Computed values

RPBE on rescaled r2SCAN geometries run on Nb (Im-3m), free-standing (100) slab, 1.83 nm thick,, conduction along [001] at 300 K, 11 atomic planes thick (remark: not checked against measurements) finished: width-normalised ballistic conductance for a chemical potential shift of -0.2 eV = 35.5 G₀/nm, width-normalised ballistic conductance for a chemical potential shift of -0.1 eV = 32.7 G₀/nm, width-normalised ballistic conductance for a chemical potential shift of +0.1 eV = 24.6 G₀/nm, width-normalised ballistic conductance for a chemical potential shift of +0.2 eV = 21.7 G₀/nm
HSE06 run on H_O in the TaN(001)/m-HfO2(001)/TaN(001) stack, N = 7.5×10¹³ cm⁻², 2.3 Å from the electrode's outermost plane at interface 1, site with 2 Hf and 1 Ta bonds (remark: one site in one model; the defect moves or rebonds away from this site; includes a wider rearrangement of the stack; not checked against measurements) finished: E_f at the electrode's E_F (H2 and O2 molecule references) = 4.92 eV
optB88-vdW//rev-vdW-DF2 run on the reaction CNHC* → CNC* + H* on Ni(111) (remark: not checked against measurements) finished: reaction energy with each species adsorbed separately = -0.18 eV
r²SCAN run on α-Al2O3 (R-3c), nitrogen on the oxygen site, charge -1, C2 symmetry, atom: the defect's N, with 4 Al as neighbours finished: highest single-atom vibrational wavenumber with all other atoms frozen = 865 1/cm, single-atom vibrational frequency along the axis of intermediate stiffness with all other atoms frozen = 776 1/cm, single-atom vibrational frequency in the softest direction with all other atoms frozen = 568 1/cm
optB88-vdW//rev-vdW-DF2 run on the reaction SiF2I* → SiF2* + I* on Si-terminated C54-TiSi2(111) (remark: the same calculation in rev-vdW-DF2 missed its lab check) finished: activation energy (E_a) relative to the adsorbed reactant state = 0.11 eV
DD-PBE0 run on an interstitial O2 molecule in amorphous Ga-Zn oxide (Ga:Zn = 2:1), at a site beside a void where it rests at charge 0 as a triplet O2 molecule, with O bonded to Zn at 2.34 Å, and O bonded to no metal (remark: a learned potential made the glass; not checked against measurements, and a related check on crystals missed; one site in one model) finished: charge-state transition level (-/2-) under the CBM = 1.16 eV
r2SCAN-D4//ωB97X-D3(BJ) run on the gas-phase dissociative ionization e⁻ + Mo(PhEt)2 → Mo(PhEt)⁺ + PhEt + 2 e⁻, PhEt: ethylbenzene (remark: not checked against measurements) finished: thermodynamic energy threshold E_thr at 0 K = 9.33 eV
rev-vdW-DF2 run on the reaction 3 RhCl(PF3)2(g) + 11/2 SiH3CH3(g) → Rh3Si4(s) + 6 PF3(g) + 3/2 SiCl2(g) + 33/4 H2(g) + 11/2 CH3(g) (remark: this method missed its lab check, putting depositions too far uphill) finished: reaction energy (electronic) = 5.90 eV, thermodynamic driving force as ΔG of reaction at 200 °C, each gas at 1 bar = -3.26 eV, thermodynamic driving force as ΔG of reaction at 300 °C, each gas at 1 bar = -4.89 eV, thermodynamic driving force as ΔG of reaction at 400 °C, each gas at 1 bar = -6.53 eV